Relaxed structures from a DFT study of the reaction N-H* + Si2Cl6 → N-Si(SiCl3)Cl2* + HCl (first ligand exchange; SiCl3 = trichlorosilyl) on AlN(10-10), with one NH2 on each top Al and one H on each top N

They can include metastable forms, forms that only their symmetry keeps from distorting, and reference structures, such as a clean host or a free molecule. Many lattices were held, and may come from another functional. Learned potentials proposed many of the starting structures, and made any amorphous part.

A slab (48 Al, 6 Cl, 36 H, 60 N and 2 Si atoms), relaxed in r2SCAN+rVV10 with the first 72 atoms held:
152
Lattice="10.556 0 0 -4.6852 8.7729 0 0 0 32.5" pbc="T T F"
H 1.182 0.505 6
H 3.919 1.971 6
H 6.657 3.428 6
H -1.161 4.895 6
H 1.577 6.352 6
H 4.315 7.818 6
H 2.739 0.37 6.476
H 5.476 1.83 6.475
H 8.215 3.294 6.476
H 0.396 4.754 6.476
H 3.135 6.218 6.476
H 5.872 7.679 6.476
N 1.778 0.233 6.77
N 4.515 1.695 6.77
N 7.253 3.156 6.771
N -0.566 4.62 6.77
N 2.173 6.081 6.771
N 4.91 7.544 6.77
H 8.093 1.277 7.665
H 0.274 2.738 7.665
H 3.012 4.201 7.665
H 5.75 5.662 7.665
H -2.068 7.125 7.665
H 0.67 8.586 7.665
Al 1.391 0.721 8.49
Al 4.128 2.183 8.49
Al 6.866 3.645 8.49
Al -0.952 5.107 8.49
Al 1.786 6.569 8.49
Al 4.524 8.031 8.49
N 8.298 0.921 8.607
N 0.48 2.384 8.607
N 3.218 3.846 8.607
N 5.956 5.308 8.607
N -1.863 6.77 8.607
N 0.875 8.232 8.607
N 3.023 0.95 9.423
N 5.761 2.412 9.423
N -2.057 3.875 9.423
N 0.681 5.337 9.423
N 3.418 6.799 9.423
N -4.4 8.261 9.423
Al 6.633 0.752 9.457
Al 9.371 2.214 9.457
Al 1.553 3.676 9.457
Al 4.29 5.138 9.457
Al 7.028 6.6 9.457
Al -0.79 8.062 9.457
Al 0.003 0.001 11.213
N 6.924 0.212 11.232
Al 2.741 1.463 11.213
N -0.894 1.674 11.232
Al 5.479 2.925 11.213
N 1.843 3.136 11.232
Al -2.339 4.387 11.213
N 4.581 4.598 11.232
Al 0.398 5.849 11.213
N -3.237 6.06 11.232
Al 3.136 7.311 11.213
N -0.499 7.522 11.232
Al 5.278 0.001 12.131
N 1.648 0.213 12.116
Al 8.016 1.463 12.131
N 4.386 1.676 12.116
Al 0.198 2.925 12.131
N 7.124 3.138 12.116
Al 2.936 4.387 12.131
N -0.694 4.6 12.116
Al 5.673 5.849 12.131
N 2.043 6.062 12.116
Al -2.145 7.311 12.131
N 4.781 7.524 12.116
Al 1.368 0.732 13.906
N 8.297 0.942 13.918
Al 4.105 2.193 13.906
N 0.473 2.405 13.917
Al 6.849 3.658 13.903
N 3.21 3.866 13.917
Al -0.973 5.119 13.907
N 5.954 5.332 13.917
Al 1.764 6.58 13.903
N -1.866 6.793 13.921
Al 4.508 8.043 13.906
N 0.869 8.253 13.918
Al 6.649 0.729 14.804
N 3.012 0.941 14.804
Al -1.167 2.191 14.821
N 5.761 2.402 14.797
Al 1.56 3.657 14.821
N 8.491 3.864 14.807
Al 4.306 5.116 14.813
N 0.672 5.337 14.802
Al -3.512 6.581 14.823
N 3.414 6.792 14.795
Al -0.777 8.043 14.824
N -4.406 8.257 14.816
Al -0.004 0.015 16.598
N 6.932 0.2 16.599
Al 2.72 1.496 16.579
N 9.656 1.663 16.616
Al 5.459 2.951 16.566
N 1.816 3.132 16.601
Al -2.351 4.419 16.583
N 4.583 4.596 16.592
Al 0.386 5.872 16.583
N -3.232 6.07 16.608
Al 3.13 7.309 16.572
N -0.485 7.541 16.624
N 1.663 0.201 17.447
N 4.395 1.664 17.398
N 7.133 3.114 17.426
N -0.69 4.595 17.411
N 2.055 6.031 17.407
N 4.794 7.493 17.425
Al 5.292 0.029 17.488
Al 8.01 1.443 17.49
Al 2.947 4.345 17.536
Al 5.686 5.808 17.542
Al 0.18 2.925 17.556
Al -2.124 7.285 17.564
H 4.173 2.112 18.318
H -0.893 4.991 18.348
H 1.526 0.496 18.419
H 6.964 3.392 18.4
H 2.005 6.288 18.404
H 4.582 7.651 18.415
N 3.192 3.649 19.182
N 8.123 0.978 19.337
N 0.191 2.586 19.326
N 5.927 5.43 19.286
N -1.825 6.703 19.256
N 0.803 8.554 19.375
H 8.965 0.421 19.492
H 2.377 3.252 19.639
H -2.617 6.163 19.614
H 0.616 7.583 19.635
H 5.885 4.514 19.715
H 4.694 0.286 19.78
H 8.403 1.872 19.758
H 0.363 1.744 19.86
H 3.762 4.105 19.881
H 0.118 3.341 19.998
H 5.649 6.095 20
H -1.452 7.226 20.039
Cl 3.015 6.955 20.313
Si 6.858 0.267 20.672
Cl 6.026 2.326 20.738
Cl 5.77 8.618 21.407
Cl 0.78 8.326 22.202
Si 8.637 0.566 22.268
Cl 9.077 2.547 22.637
Cl 3.822 8.365 24.043

A slab (48 Al, 6 Cl, 36 H, 60 N and 2 Si atoms), relaxed in r2SCAN+rVV10 with the first 72 atoms held:
152
Lattice="10.556 0 0 -4.6852 8.7729 0 0 0 32.5" pbc="T T F"
H 1.182 0.505 6
H 3.919 1.971 6
H 6.657 3.428 6
H -1.161 4.895 6
H 1.577 6.352 6
H 4.315 7.818 6
H 2.739 0.37 6.476
H 5.476 1.83 6.475
H 8.215 3.294 6.476
H 0.396 4.754 6.476
H 3.135 6.218 6.476
H 5.872 7.679 6.476
N 1.778 0.233 6.77
N 4.515 1.695 6.77
N 7.253 3.156 6.771
N -0.566 4.62 6.77
N 2.173 6.081 6.771
N 4.91 7.544 6.77
H 8.093 1.277 7.665
H 0.274 2.738 7.665
H 3.012 4.201 7.665
H 5.75 5.662 7.665
H -2.068 7.125 7.665
H 0.67 8.586 7.665
Al 1.391 0.721 8.49
Al 4.128 2.183 8.49
Al 6.866 3.645 8.49
Al -0.952 5.107 8.49
Al 1.786 6.569 8.49
Al 4.524 8.031 8.49
N 8.298 0.921 8.607
N 0.48 2.384 8.607
N 3.218 3.846 8.607
N 5.956 5.308 8.607
N -1.863 6.77 8.607
N 0.875 8.232 8.607
N 3.023 0.95 9.423
N 5.761 2.412 9.423
N -2.057 3.875 9.423
N 0.681 5.337 9.423
N 3.418 6.799 9.423
N -4.4 8.261 9.423
Al 6.633 0.752 9.457
Al 9.371 2.214 9.457
Al 1.553 3.676 9.457
Al 4.29 5.138 9.457
Al 7.028 6.6 9.457
Al -0.79 8.062 9.457
Al 0.003 0.001 11.213
N 6.924 0.212 11.232
Al 2.741 1.463 11.213
N -0.894 1.674 11.232
Al 5.479 2.925 11.213
N 1.843 3.136 11.232
Al -2.339 4.387 11.213
N 4.581 4.598 11.232
Al 0.398 5.849 11.213
N -3.237 6.06 11.232
Al 3.136 7.311 11.213
N -0.499 7.522 11.232
Al 5.278 0.001 12.131
N 1.648 0.213 12.116
Al 8.016 1.463 12.131
N 4.386 1.676 12.116
Al 0.198 2.925 12.131
N 7.124 3.138 12.116
Al 2.936 4.387 12.131
N -0.694 4.6 12.116
Al 5.673 5.849 12.131
N 2.043 6.062 12.116
Al -2.145 7.311 12.131
N 4.781 7.524 12.116
Al 1.367 0.733 13.904
N 8.293 0.943 13.921
Al 4.111 2.197 13.904
N 0.472 2.405 13.918
Al 6.848 3.656 13.907
N 3.214 3.869 13.918
Al -0.974 5.115 13.904
N 5.953 5.33 13.917
Al 1.769 6.581 13.905
N -1.868 6.789 13.916
Al 4.504 8.044 13.908
N 0.874 8.254 13.919
Al 6.65 0.732 14.824
N 3.018 0.939 14.797
Al 9.384 2.192 14.828
N 5.757 2.404 14.803
Al 1.566 3.654 14.815
N -2.063 3.871 14.811
Al 4.307 5.122 14.819
N 0.673 5.329 14.797
Al 7.041 6.579 14.816
N 3.41 6.796 14.809
Al -0.774 8.039 14.799
N -4.404 8.255 14.808
Al 10.534 0.021 16.586
N 6.909 0.207 16.623
Al 2.726 1.5 16.563
N 9.653 1.669 16.612
Al 5.468 2.952 16.58
N 1.839 3.137 16.599
Al 8.2 4.401 16.593
N 4.592 4.606 16.597
Al 0.396 5.85 16.572
N -3.228 6.069 16.609
Al 3.135 7.333 16.594
N -0.494 7.51 16.594
N 1.661 0.203 17.416
N 4.388 1.659 17.41
N 7.133 3.106 17.426
N -0.685 4.577 17.428
N 2.054 6.045 17.411
N 4.804 7.496 17.435
Al 2.956 4.364 17.529
Al -2.129 7.312 17.471
Al 0.568 8.769 17.48
Al 8.022 1.434 17.573
Al 0.209 2.892 17.551
Al 5.683 5.824 17.557
H 4.171 2.043 18.349
H 1.568 0.506 18.391
H 6.986 3.493 18.371
H -0.731 4.857 18.415
H 1.867 6.208 18.408
H 4.567 7.891 18.365
N 3.262 3.841 19.229
N 6.039 5.242 19.238
N 8.329 0.811 19.251
N 0.326 2.505 19.308
N -1.905 7.019 19.341
N 0.665 8.418 19.355
H 5.516 4.448 19.592
H -2.03 6.025 19.558
H 1.539 7.947 19.598
H 9.156 1.257 19.652
H 2.489 3.362 19.678
H -2.751 7.437 19.747
H 5.471 0.573 19.772
H 0.894 1.819 19.79
H 3.616 4.504 19.908
H 7.666 0.705 20.009
H 0.071 3.205 19.996
H 6.18 5.854 20.035
Cl 0.523 5.716 20.366
Cl 3.05 0.857 20.602
Si -0.562 7.667 20.673
Cl 6.549 7.496 21.922
Cl -2.289 4.734 22.135
Cl 0.881 8.345 22.174
Si -2.069 6.787 22.329
Cl -1.722 7.197 24.283

A slab (48 Al, 6 Cl, 36 H, 60 N and 2 Si atoms), relaxed in r2SCAN+rVV10 with the first 72 atoms held:
152
Lattice="10.556 0 0 -4.6852 8.7729 0 0 0 32.5" pbc="T T F"
H 1.182 0.505 6
H 3.919 1.971 6
H 6.657 3.428 6
H -1.161 4.895 6
H 1.577 6.352 6
H 4.315 7.818 6
H 2.739 0.37 6.476
H 5.476 1.83 6.475
H 8.215 3.294 6.476
H 0.396 4.754 6.476
H 3.135 6.218 6.476
H 5.872 7.679 6.476
N 1.778 0.233 6.77
N 4.515 1.695 6.77
N 7.253 3.156 6.771
N -0.566 4.62 6.77
N 2.173 6.081 6.771
N 4.91 7.544 6.77
H 8.093 1.277 7.665
H 0.274 2.738 7.665
H 3.012 4.201 7.665
H 5.75 5.662 7.665
H -2.068 7.125 7.665
H 0.67 8.586 7.665
Al 1.391 0.721 8.49
Al 4.128 2.183 8.49
Al 6.866 3.645 8.49
Al -0.952 5.107 8.49
Al 1.786 6.569 8.49
Al 4.524 8.031 8.49
N 8.298 0.921 8.607
N 0.48 2.384 8.607
N 3.218 3.846 8.607
N 5.956 5.308 8.607
N -1.863 6.77 8.607
N 0.875 8.232 8.607
N 3.023 0.95 9.423
N 5.761 2.412 9.423
N -2.057 3.875 9.423
N 0.681 5.337 9.423
N 3.418 6.799 9.423
N -4.4 8.261 9.423
Al 6.633 0.752 9.457
Al 9.371 2.214 9.457
Al 1.553 3.676 9.457
Al 4.29 5.138 9.457
Al 7.028 6.6 9.457
Al -0.79 8.062 9.457
Al 0.003 0.001 11.213
N 6.924 0.212 11.232
Al 2.741 1.463 11.213
N -0.894 1.674 11.232
Al 5.479 2.925 11.213
N 1.843 3.136 11.232
Al -2.339 4.387 11.213
N 4.581 4.598 11.232
Al 0.398 5.849 11.213
N -3.237 6.06 11.232
Al 3.136 7.311 11.213
N -0.499 7.522 11.232
Al 5.278 0.001 12.131
N 1.648 0.213 12.116
Al 8.016 1.463 12.131
N 4.386 1.676 12.116
Al 0.198 2.925 12.131
N 7.124 3.138 12.116
Al 2.936 4.387 12.131
N -0.694 4.6 12.116
Al 5.673 5.849 12.131
N 2.043 6.062 12.116
Al -2.145 7.311 12.131
N 4.781 7.524 12.116
Al 1.368 0.732 13.907
N 8.298 0.942 13.918
Al 4.105 2.193 13.906
N 0.473 2.405 13.917
Al 6.848 3.658 13.903
N 3.211 3.866 13.917
Al -0.973 5.119 13.908
N 5.954 5.332 13.917
Al 1.764 6.58 13.902
N -1.866 6.794 13.922
Al 4.508 8.042 13.906
N 0.869 8.254 13.918
Al 6.65 0.729 14.803
N 3.011 0.941 14.804
Al -1.166 2.191 14.82
N 5.761 2.403 14.796
Al 1.561 3.658 14.821
N 8.491 3.863 14.807
Al 4.306 5.117 14.813
N 0.673 5.337 14.802
Al -3.511 6.58 14.825
N 3.413 6.792 14.795
Al -0.776 8.044 14.825
N -4.406 8.256 14.816
Al -0.004 0.015 16.598
N 6.932 0.2 16.598
Al 2.72 1.496 16.579
N 9.658 1.664 16.615
Al 5.458 2.953 16.566
N 1.818 3.133 16.601
Al -2.351 4.419 16.583
N 4.584 4.598 16.592
Al 0.386 5.873 16.584
N -3.23 6.069 16.609
Al 3.128 7.309 16.572
N -0.484 7.542 16.626
N 1.662 0.201 17.448
N 4.395 1.666 17.398
N 7.132 3.114 17.426
N -0.69 4.596 17.41
N 2.055 6.031 17.412
N 4.792 7.493 17.423
Al 5.293 0.032 17.49
Al 8.012 1.443 17.484
Al 2.948 4.344 17.537
Al 5.688 5.811 17.543
Al 0.182 2.928 17.555
Al -2.122 7.285 17.567
H 4.17 2.118 18.316
H -0.893 4.991 18.346
H 1.527 0.491 18.421
H 6.955 3.368 18.405
H 2.003 6.289 18.408
H 4.583 7.652 18.414
N 3.214 3.654 19.182
N 8.144 0.984 19.33
N 0.189 2.606 19.328
N 5.919 5.48 19.297
N -1.81 6.709 19.26
N 0.819 8.571 19.377
H 8.973 0.404 19.477
H -2.625 6.222 19.638
H 0.641 7.601 19.648
H 8.46 1.872 19.741
H 2.411 3.287 19.682
H 4.707 0.3 19.78
H 3.832 4.104 19.844
H 6.034 4.585 19.756
H 0.394 1.779 19.874
H 0.106 3.372 19.987
H 5.557 6.121 19.994
H -1.408 7.235 20.026
Cl 3.024 6.978 20.335
Si 6.876 0.302 20.671
Cl 6.052 2.365 20.704
Cl 5.783 8.656 21.441
Cl 0.796 8.389 22.209
Si 8.649 0.627 22.27
Cl 9.089 2.618 22.592
Cl 3.817 8.476 24.069

A slab (48 Al, 6 Cl, 36 H, 60 N and 2 Si atoms), relaxed in r2SCAN+rVV10 with the first 72 atoms held:
152
Lattice="10.556 0 0 -4.6852 8.7729 0 0 0 32.5" pbc="T T F"
H 1.182 0.505 6
H 3.92 1.971 6
H 6.657 3.428 6
H -1.161 4.895 6
H 1.577 6.352 6
H 4.315 7.818 6
H 2.739 0.37 6.476
H 5.476 1.83 6.475
H 8.215 3.294 6.476
H 0.396 4.754 6.476
H 3.135 6.218 6.476
H 5.872 7.679 6.476
N 1.778 0.233 6.77
N 4.515 1.695 6.77
N 7.253 3.156 6.77
N -0.566 4.62 6.77
N 2.173 6.081 6.771
N 4.91 7.544 6.77
H 8.093 1.277 7.665
H 0.274 2.738 7.665
H 3.012 4.201 7.665
H 5.75 5.662 7.665
H -2.068 7.125 7.665
H 0.67 8.586 7.665
Al 1.391 0.721 8.49
Al 4.128 2.183 8.49
Al 6.866 3.645 8.49
Al -0.952 5.107 8.49
Al 1.786 6.569 8.49
Al 4.524 8.031 8.49
N 8.298 0.921 8.608
N 0.48 2.384 8.607
N 3.218 3.846 8.607
N 5.956 5.308 8.607
N -1.863 6.77 8.607
N 0.875 8.232 8.607
N 3.023 0.95 9.423
N 5.761 2.412 9.423
N -2.057 3.875 9.423
N 0.681 5.337 9.423
N 3.418 6.799 9.423
N -4.4 8.261 9.423
Al 6.633 0.752 9.457
Al 9.371 2.214 9.457
Al 1.553 3.676 9.457
Al 4.29 5.138 9.457
Al 7.028 6.6 9.457
Al -0.79 8.062 9.457
Al 0.003 0.001 11.213
N 6.924 0.212 11.232
Al 2.741 1.463 11.213
N -0.894 1.674 11.232
Al 5.479 2.925 11.213
N 1.844 3.136 11.232
Al -2.339 4.387 11.213
N 4.581 4.598 11.232
Al 0.398 5.849 11.213
N -3.237 6.06 11.232
Al 3.136 7.311 11.213
N -0.499 7.522 11.232
Al 5.278 0.001 12.131
N 1.648 0.214 12.116
Al 8.016 1.463 12.131
N 4.386 1.676 12.116
Al 0.198 2.925 12.131
N 7.124 3.138 12.116
Al 2.936 4.387 12.131
N -0.694 4.6 12.116
Al 5.673 5.849 12.131
N 2.043 6.062 12.116
Al -2.145 7.311 12.131
N 4.781 7.524 12.116
Al 1.368 0.732 13.904
N 8.295 0.944 13.919
Al 4.107 2.194 13.904
N 0.477 2.407 13.919
Al 6.846 3.657 13.904
N 3.214 3.869 13.92
Al -0.973 5.119 13.906
N 5.952 5.33 13.919
Al 1.764 6.581 13.906
N -1.866 6.792 13.919
Al 4.501 8.042 13.905
N 0.872 8.255 13.919
Al 6.65 0.732 14.819
N 3.014 0.942 14.799
Al -1.168 2.194 14.819
N 5.754 2.404 14.799
Al 1.569 3.657 14.821
N -2.064 3.868 14.803
Al 4.306 5.119 14.821
N 0.673 5.33 14.807
Al -3.512 6.58 14.82
N 3.409 6.791 14.807
Al -0.773 8.042 14.82
N 6.147 8.252 14.802
Al 10.541 0.02 16.576
N 6.933 0.217 16.608
Al 2.721 1.486 16.571
N -0.886 1.681 16.607
Al 5.461 2.947 16.571
N 1.849 3.146 16.61
Al -2.355 4.408 16.578
N 4.588 4.608 16.609
Al 0.382 5.867 16.584
N -3.229 6.067 16.608
Al 3.12 7.33 16.583
N -0.489 7.528 16.609
N 1.651 0.192 17.417
N 4.387 1.655 17.412
N 7.125 3.114 17.418
N -0.691 4.574 17.433
N 2.046 6.039 17.443
N 4.786 7.499 17.43
Al 8.036 1.456 17.535
Al 0.217 2.911 17.544
Al 2.958 4.371 17.544
Al 5.696 5.836 17.543
Al -2.127 7.304 17.535
Al 0.611 8.768 17.529
H 1.446 0.548 18.361
H 4.177 2.013 18.355
H 6.916 3.472 18.361
H -0.903 4.942 18.372
H 1.847 6.382 18.392
H 4.578 7.859 18.372
N 8.428 0.976 19.251
N 0.611 2.4 19.257
N 3.359 3.848 19.251
N 6.095 5.327 19.255
N -1.745 6.811 19.252
N 0.951 8.332 19.281
H 9.397 1.08 19.541
H 4.324 3.988 19.54
H 1.57 2.552 19.561
H 7.057 5.464 19.553
H -0.799 7.013 19.565
H 1.909 8.514 19.571
H 7.846 1.231 20.038
H 0.005 2.638 20.032
H 2.771 4.117 20.03
H 5.495 5.543 20.04
H -2.368 7.049 20.014
H 0.341 8.767 19.966
Cl 0.663 5.295 21.333
Cl 3.539 6.98 21.395
Cl -1.183 8.516 22.323
Cl 6.382 1.372 22.373
Si 1.853 6.521 22.434
Si 0.715 8.495 23.056
Cl 2.392 5.529 24.128
Cl 0.626 8.597 25.084

A slab (48 Al, 5 Cl, 35 H, 60 N and 2 Si atoms), relaxed in r2SCAN+rVV10 with the first 72 atoms held:
150
Lattice="10.556 0 0 -4.6852 8.7729 0 0 0 32.5" pbc="T T F"
H 1.182 0.505 6
H 3.919 1.971 6
H 6.657 3.428 6
H -1.161 4.895 6
H 1.577 6.352 6
H 4.315 7.818 6
H 2.739 0.37 6.476
H 5.476 1.83 6.475
H 8.215 3.294 6.476
H 0.396 4.754 6.476
H 3.135 6.218 6.476
H 5.872 7.679 6.476
N 1.778 0.233 6.77
N 4.515 1.695 6.77
N 7.253 3.156 6.771
N -0.566 4.62 6.77
N 2.173 6.081 6.771
N 4.91 7.544 6.77
H 8.093 1.277 7.665
H 0.274 2.738 7.665
H 3.012 4.201 7.665
H 5.75 5.662 7.665
H -2.068 7.125 7.665
H 0.67 8.586 7.665
Al 1.391 0.721 8.49
Al 4.128 2.183 8.49
Al 6.866 3.645 8.49
Al -0.952 5.107 8.49
Al 1.786 6.569 8.49
Al 4.524 8.031 8.49
N 8.298 0.921 8.607
N 0.48 2.384 8.607
N 3.218 3.846 8.607
N 5.956 5.308 8.607
N -1.863 6.77 8.607
N 0.875 8.232 8.607
N 3.023 0.95 9.423
N 5.761 2.412 9.423
N -2.057 3.875 9.423
N 0.681 5.337 9.423
N 3.418 6.799 9.423
N -4.4 8.261 9.423
Al 6.633 0.752 9.457
Al 9.371 2.214 9.457
Al 1.553 3.676 9.457
Al 4.29 5.138 9.457
Al 7.028 6.6 9.457
Al -0.79 8.062 9.457
Al 0.003 0.001 11.213
N 6.924 0.212 11.232
Al 2.741 1.463 11.213
N -0.894 1.674 11.232
Al 5.479 2.925 11.213
N 1.843 3.136 11.232
Al -2.339 4.387 11.213
N 4.581 4.598 11.232
Al 0.398 5.849 11.213
N -3.237 6.06 11.232
Al 3.136 7.311 11.213
N -0.499 7.522 11.232
Al 5.278 0.001 12.131
N 1.648 0.213 12.116
Al 8.016 1.463 12.131
N 4.386 1.676 12.116
Al 0.198 2.925 12.131
N 7.124 3.138 12.116
Al 2.936 4.387 12.131
N -0.694 4.6 12.116
Al 5.673 5.849 12.131
N 2.043 6.062 12.116
Al -2.145 7.311 12.131
N 4.781 7.524 12.116
Al 1.371 0.733 13.904
N 8.289 0.941 13.921
Al 4.109 2.195 13.905
N 0.475 2.405 13.915
Al 6.847 3.656 13.905
N 3.212 3.867 13.918
Al -0.972 5.119 13.905
N 5.948 5.328 13.917
Al 1.765 6.582 13.904
N -1.866 6.792 13.919
Al 4.503 8.043 13.905
N 0.87 8.254 13.92
Al 6.644 0.728 14.825
N 3.019 0.943 14.802
Al -1.171 2.192 14.817
N 5.756 2.405 14.804
Al 1.564 3.654 14.818
N -2.062 3.867 14.801
Al 4.303 5.116 14.82
N 0.675 5.333 14.805
Al 7.042 6.577 14.815
N 3.411 6.793 14.805
Al -0.775 8.042 14.822
N -4.404 8.254 14.799
Al -0.006 0.024 16.573
N 6.907 0.204 16.625
Al 2.726 1.486 16.576
N 9.657 1.673 16.6
Al 5.47 2.952 16.579
N 1.832 3.132 16.6
Al -2.349 4.404 16.578
N 4.571 4.597 16.606
Al 0.385 5.875 16.579
N 7.315 6.053 16.598
Al 3.128 7.334 16.581
N -0.503 7.529 16.618
N 1.664 0.191 17.425
N 4.395 1.668 17.425
N 7.143 3.112 17.427
N -0.676 4.581 17.424
N 2.056 6.051 17.431
N 4.801 7.502 17.415
Al 8.023 1.439 17.533
Al 0.201 2.897 17.544
Al 2.928 4.36 17.533
Al 5.678 5.824 17.532
Al -2.153 7.284 17.532
Al 0.581 8.771 17.551
H 1.471 0.573 18.364
H 4.22 2.052 18.365
H 6.947 3.489 18.368
H -0.841 4.933 18.375
H 1.894 6.351 18.399
H 4.648 7.867 18.365
N 8.274 0.8 19.225
N 0.39 2.279 19.248
N 3.069 3.777 19.241
N 5.89 5.216 19.237
N -1.92 6.686 19.247
N 0.603 8.241 19.336
H -0.011 7.412 19.414
H 2.509 2.982 19.531
H -2.475 5.875 19.507
H 3.035 8.767 19.492
H -0.27 1.57 19.554
H 5.195 4.548 19.556
H 8.321 1.413 20.029
H 0.581 2.888 20.033
H 6.097 5.835 20.01
H -1.974 7.328 20.03
H 3.212 4.363 20.051
Cl 5.668 2.206 20.821
Si 5.386 0.173 20.859
Cl 3.494 6.683 21.238
Cl -1.034 8.65 21.949
Si 2.402 8.097 22.267
Cl 8.399 0.776 22.858
Cl 1.659 7.195 23.934
